Simulation summary

the aqueous cleavage of the Si-Cl bond of Si(SiH3)3-Cl (a cluster model of silicon after a halogen's etch) by HF2⁻, no further explicit waters, etchant at 1 mol/L, associative path / PBE0-D3(BJ)/SMD//B3LYP-D4 (remark: this method missed its lab check; rough, as its top isn't a saddle; with so few waters the barrier may be far off) / Gibbs energy of activation at 25 °C taken as the largest increase from the reactants or any preceding minimum: 31.4 kJ/mol / log10 of the Eyring rate constant per bond (s⁻¹) at 25 °C and 1 M etchant: 7.3
SiH(SiH$_{3}$)F-H + HO$_{2}$⁻ reaction (aqueous Si-H oxidation, cluster model of Si), 3 additional explicit water molecules, 1 M etchant, stepwise oxidation / PBE0-D3(BJ)/SMD//B3LYP-D4 (remark: this method missed its lab check) / Gibbs energy of activation at 25 °C taken as the largest increase from the reactants or any preceding minimum: 49.4 kJ/mol / log10 of the Eyring rate constant per bond (s⁻¹) at 25 °C and 1 M etchant: 4.1
aqueous-phase water attack that cleaves the Si-O bond of a low-k carbon-doped oxide model (the Si(CH$_{3}$)F$_{2}$-OSiH$_{3}$ cluster), model with 3 extra explicit waters, reacting associatively in pure water / ωB97M-V/C-PCM//B3LYP-D4 (remark: this method missed its lab check) / Gibbs energy of activation at 25 °C taken as the largest increase from the reactants or any preceding minimum: 84.9 kJ/mol / log10 of the reaction rate per bond in 1/s from the Eyring equation for pure water at 25 °C: -2.1
GaF$_{2}$(H$_{2}$O)–NHGa(OH)$_{2}$(H$_{2}$O) + H2O (aqueous Ga–N cleavage, GaN cluster model), hydrolyzed in pure water, 3 more waters included explicitly / ωB97M-V/SMD//B3LYP-D4 (remark: this method missed its lab check; the metal has fewer neighbors than in many solids, so may react far more easily than its film; the metal may hold too few waters; ωB97M-V's barriers on metals are below measured ones; forms with a further bridge, which can be much lower, were left out) / Gibbs energy of activation at 25 °C taken as the largest increase from the reactants or any preceding minimum: 56.6 kJ/mol / log10 of the reaction rate per bond in 1/s from the Eyring equation for pure water at 25 °C: 2.9
the aqueous cleavage of the Hf-N bond of HfF3-NH2 (a cluster model of the oxidised surface of a nitride of Hf) by HF2⁻, 3 further explicit waters, etchant at 1 mol/L, a path on which the metal first binds the new group / ωB97M-V/C-PCM//B3LYP-D4 (remark: this method missed its lab check; the metal has fewer neighbors than in many solids, so may react far more easily than its film; the metal may hold too few waters; ωB97M-V's barriers on metals are below measured ones) / Gibbs energy of activation at 25 °C taken as the largest increase from the reactants or any preceding minimum: 39.1 kJ/mol / log10 of the Eyring rate constant per bond (s⁻¹) at 25 °C and 1 M etchant: 5.9
hafnium silicate model compound Si(OH)$_{3}$-OHf(OH)$_{3}$ undergoing Si–O cleavage by HF$_{2}$⁻ in aqueous medium, 3 extra explicit H2O, [etchant] = 1 M, associative pathway / ωB97M-V/C-PCM//B3LYP-D4 (remark: this method missed its lab check; the metal has fewer neighbors than in many solids, so may react far more easily than its film; the metal may hold too few waters; forms with a further bridge, which can be much lower, were left out) / Gibbs energy of activation at 25 °C taken as the largest increase from the reactants or any preceding minimum: 60.8 kJ/mol / log10 of the Eyring rate constant per bond (s⁻¹) at 25 °C and 1 M etchant: 2.1
Ti–N bond cleavage in Ti(OH)$_{3}$-NHTi(OH)$_{3}$ (a cluster model of an oxidized titanium nitride surface) by HF$_{2}$⁻ in aqueous solution, 1 M etchant, 3 more waters treated explicitly, bond from the metal to the incoming group forms first / ωB97M-V/C-PCM//B3LYP-D4 (remark: this method missed its lab check; the metal has fewer neighbors than in many solids, so may react far more easily than its film; the metal may hold too few waters; ωB97M-V's barriers on metals are below measured ones; forms with a further bridge, which can be much lower, were left out) / Gibbs energy of activation at 25 °C taken as the largest increase from the reactants or any preceding minimum: 17.9 kJ/mol / log10 of the Eyring rate constant per bond (s⁻¹) at 25 °C and 1 M etchant: 9.7
the aqueous cleavage of the Si-Si bond of SiH2(NH2)-SiH3 (a cluster model of silicon-rich nitride) by OH⁻, 3 further explicit waters, etchant at 1 mol/L, associative path / DLPNO-CCSD(T)/CBS//B3LYP-D4 plus ωB97M-V/SMD solvation (remark: this method missed its lab check) / Gibbs energy of activation at 25 °C taken as the largest increase from the reactants or any preceding minimum: 42.7 kJ/mol / log10 of the Eyring rate constant per bond (s⁻¹) at 25 °C and 1 M etchant: 5.3
Ge(OH)$_{3}$-OH + OH⁻ in water (Ge-O bond cleavage), 3 extra explicit H2O, [etchant] = 1 M, associative pathway / DLPNO-CCSD(T)/CBS//B3LYP-D4 plus ωB97M-V/SMD solvation (remark: this method missed its lab check) / Gibbs energy of activation at 25 °C taken as the largest increase from the reactants or any preceding minimum: 42.4 kJ/mol / log10 of the Eyring rate constant per bond (s⁻¹) at 25 °C and 1 M etchant: 5.4
H$_{3}$PO$_{4}$-mediated Sn–O bond scission in the SnO$_{2}$ model cluster Sn(OH)F$_{2}$-OSn(OH)$_{3}$ in water, 1 M etchant, 3 more waters treated explicitly, bond from the metal to the incoming group forms first / r²SCAN-D4/SMD//B3LYP-D4 (remark: this method missed its lab check; rough, as its top isn't a saddle; the metal has fewer neighbors than in many solids, so may react far more easily than its film; the metal may hold too few waters; ωB97M-V's barriers on metals are below measured ones; forms with a further bridge, which can be much lower, were left out) / Gibbs energy of activation at 25 °C taken as the largest increase from the reactants or any preceding minimum: 47.4 kJ/mol / log10 of the Eyring rate constant per bond (s⁻¹) at 25 °C and 1 M etchant: 4.5
hydrolytic Si–N scission mediated by aqueous H$_{3}$PO$_{4}$ in a Si(NH$_{2}$)$_{3}$-NH$_{2}$ cluster representing silicon nitride, 3 extra explicit H2O, [etchant] = 1 M, associative pathway / ωB97M-V/SMD//B3LYP-D4 (remark: this method missed its lab check; ωB97M-V's Si-N barriers are far below those from measured etch rates) / Gibbs energy of activation at 25 °C taken as the largest increase from the reactants or any preceding minimum: 38.7 kJ/mol / log10 of the Eyring rate constant per bond (s⁻¹) at 25 °C and 1 M etchant: 6.0
aqueous-phase Ge–O bond scission by HF + H$_{3}$O⁺ in the GeO$_{2}$ model cluster Ge(OGeH$_{3}$)(OH)$_{2}$-OGeH$_{3}$, reactants plus 3 explicit H2O, preformed etchant complex conc. 1 M, associative mechanism, alt. to lowest path found / ωB97M-V/SMD//B3LYP-D4 (remark: this method missed its lab check) / Gibbs energy of activation at 25 °C taken as the largest increase from the reactants or any preceding minimum: 33.9 kJ/mol
Si–N bond cleavage in the silicon nitride cluster model Si(NHSiH$_{3}$)F$_{2}$-NHSiH$_{3}$ by F⁻ with NH$_{4}$⁺ in aqueous solution, associative route in 1 M pre-associated etchant with 3 extra explicit solvent waters / ωB97M-V/SMD//B3LYP-D4 (remark: this method missed its lab check; a lower path may exist; ωB97M-V's Si-N barriers are far below those from measured etch rates) / Gibbs energy of activation at 25 °C taken as the largest increase from the reactants or any preceding minimum: 52.1 kJ/mol / log10 of the per-bond transition state theory rate in s⁻¹ at 25 °C with 1 M preformed etchant complex: 3.7
cleavage of the aluminum-nitrogen (Al-N) bond of the AlN model cluster Al(OH)$_{2}$(H$_{2}$O)-NHAl(OH)$_{2}$(H$_{2}$O) by H$_{2}$O$_{2}$ in water, the O-O bond of H$_{2}$O$_{2}$ remaining whole, 1 M etchant, 3 more waters treated explicitly, bond from the metal to the incoming group forms first / ωB97M-V/C-PCM//B3LYP-D4 (remark: this method missed its lab check; the metal has fewer neighbors than in many solids, so may react far more easily than its film; the metal may hold too few waters; ωB97M-V's barriers on metals are below measured ones; forms with a further bridge, which can be much lower, were left out) / Gibbs energy of activation at 25 °C taken as the largest increase from the reactants or any preceding minimum: 63.0 kJ/mol / log10 of the Eyring rate constant per bond (s⁻¹) at 25 °C and 1 M etchant: 1.8
B(OH)$_{2}$-OSi(OH)$_{3}$ + H$_{3}$PO$_{4}$ reaction in water (B–O cleavage, borosilicate glass cluster model), 4 additional explicit water molecules, 1 M etchant, associative pathway, not the lowest path found / LC-ωPBE-D3(BJ)/SMD//B3LYP-D4 (remark: this method missed its lab check) / Gibbs energy of activation at 25 °C taken as the largest increase from the reactants or any preceding minimum: 59.7 kJ/mol
HF$_{2}$⁻-induced rupture of the Si–Si bond in the model SiGe cluster SiH$_{2}$(OH)-Si(SiH$_{3}$)$_{2}$GeH$_{3}$ in water, 3 extra explicit H2O, [etchant] = 1 M, associative pathway / r²SCAN-D4/SMD//B3LYP-D4 (remark: this method missed its lab check; rough, as its top isn't a saddle) / Gibbs energy of activation at 25 °C taken as the largest increase from the reactants or any preceding minimum: 52.2 kJ/mol / log10 of the Eyring rate constant per bond (s⁻¹) at 25 °C and 1 M etchant: 3.7